Simulation summary

[r2SCAN+U] Ra₂MnO₃ (Pnma): B_0 = 73 GPa